Computed values

According to DFT (r2SCAN), MgGdBO4 [Pnma, #62] has a density ρ of 5.62 g cm⁻³, a formation energy with respect to competing phases of 56 meV per atom and a cohesive energy of the solid of 6.48 eV/atom. At the r2SCAN+rVV10 level, Co2AgSe4 [C2/m, #12] shows a magnetization M of 0.00 μB/atom. At the DFT (r2SCAN) level, LaRu2Si2 [I4/mmm] shows an atomic volume of 17.9 A^3/atom. At the DFT (r2SCAN) level, ZnMn2C [P6_3/mmc, #194] shows a bulk modulus K of 141 GPa. According to DFT (r2SCAN), TiCsS2 [Immm, #71] (non-spin-polarized) has a heat of formation of -1.55 eV/atom. At the DFT (r2SCAN) level, NaB3As [P-3m1] shows an atomic volume of 14.1 A^3/atom. According to DFT (r2SCAN), SrGaAlSiO6 [P21/c] has a heat of formation of -2.94 eV/atom. At the r2SCAN+rVV10 level, layered perovskite MgRb2F4 shows a density ρ of 4.06 g cm⁻³, a formation energy with respect to competing phases of -8 meV per atom and a cohesive energy of the solid of 4.42 eV/atom.